1. I4/mmm In(101) on P21/c As2Se3(010): r2SCAN+rVV10 with HSE06 band edges (remark: this method failed a lab check: a barrier's change between two metals on one substrate) n-type Schottky barrier height 0.75 eV, p-type Schottky barrier height 1.22 eV
2. Tl(10-10)/1L HfS2: r2SCAN+rVV10 with HSE06 band edges (remark: this method failed a lab check: a barrier's change between two contacts, against spectra) n-type Schottky barrier height 0.238 eV, p-type Schottky barrier height 1.815 eV